First-principles data

[SOGGA] C₈H₆O₄S₂W [No. 2], at 1 GPa: electron effective mass = 2.94 m₀
[LDA] CsSe3 [P-1]: electron effective mass = 0.95 m₀
[r2SCAN] Ga₂S₂Te [No. 109], [100] axis strained by +1%, remaining dimensions unchanged (remark: doubtful): electron effective mass = 0.44 m₀
[r2SCAN+rVV10] Ba3ZrTi2O9 [Amm2], at 6 GPa: electron effective mass = 0.66 m₀
[PBEsol] hexagonal lanthanum oxide, +3.6% [0001]/[11̄00] shear strain (remark: doubtful): electron effective mass = 1.28 m₀
[r2SCAN] Zn4P6N12S [I-43m], -1.5% uniaxial strain along [111]: electron effective mass = 0.90 m₀
[PBEsol] AlGaIn₂P₄ [No. 160]: electron effective mass = 0.11 m₀
[PBEsol] BN₄Sc₃ [No. 44] (remark: doubtful): electron effective mass = 0.50 m₀
[r2SCAN+rVV10] MgSc2SiO6 [R-3]: electron effective mass = 1.89 m₀
[r2SCAN] Ba₂O₆TlV [No. 148] (remark: doubtful): electron effective mass = 0.32 m₀
[GLLB-SC] GeSi [No. 187], +0.75% equibiaxial strain in (101̄0): electron effective mass = 0.33 m₀
[r2SCAN] tungsten trioxide [No. 113] (remark: doubtful): electron effective mass = 0.37 m₀; vs expt.: WO3 (P21/c): electron mass = 0.9 m_e (298 K, approximate value)
[LDA] LiScSe2 [P3m1]: electron effective mass = 0.81 m₀
[r2SCAN] CdPbSe₃Sn₂Te [No. 5] (remark: doubtful: the gap is so narrow that the bands may be inverted): electron effective mass = 0.17 m₀
[PBEsol] Bi₂LiNaS₄ [No. 10]: electron effective mass = 0.25 m₀
[r2SCAN+rVV10] C2H6Cl5TaS [Cmc21] (remark: doubtful): electron effective mass = 4.33 m₀
[LDA] PbFCl-type bismuth oxybromide: electron effective mass = 0.35 m₀
[TASK] C8H4As2 [P21/c], at 4 GPa: electron effective mass = 0.66 m₀
[r2SCAN] C5H5BrClN [Pca21], at 0.5 GPa: electron effective mass = 3.11 m₀
[HSE06] Mg₂O₆PbZr [No. 146], +1% equibiaxial strain in (0001): electron effective mass = 0.56 m₀
[r2SCAN] B3 beryllium selenide, -1% equibiaxial strain in (111): electron effective mass = 0.34 m₀
[OFR2] C5H6N2O5 [P-1] (remark: doubtful): electron effective mass = 6.96 m₀
[TM] Pt₂Se₆Zr [No. 12], -2.4% equibiaxial strain in (001): electron effective mass = 0.40 m₀
[GLLB-SC] Cd₂PbS₃ [No. 156]: electron effective mass = 0.38 m₀
[r2SCAN] Ba₇Li₂O₄₀P₁₂Sn₂ [No. 2]: electron effective mass = 2.70 m₀
[LAK] YAgTe2 [C2/m] (remark: doubtful): electron effective mass = 0.80 m₀
[MS2] Cs₂H₆Si [No. 225], +1% strain applied along the [001] axis: electron effective mass = 0.45 m₀
[r2SCAN] C₂H₇N₃O₂ [No. 2], +2.4% equibiaxial strain in (010): electron effective mass = 3.43 m₀
[HSE06] BiHgNaSr [No. 216], (001) plane strained biaxially by -4.5%, remaining dimensions unchanged: electron effective mass = 0.22 m₀
[GLLB-SC] CaSn₂Te₃ [No. 164]: electron effective mass = 0.20 m₀
[GLLB-SC] Mg₄O₁₆Te₃W [No. 5], -3% equibiaxial strain in (001): electron effective mass = 0.71 m₀
[PBEsol] MgLa2PbO6 [R-3]: electron effective mass = 0.79 m₀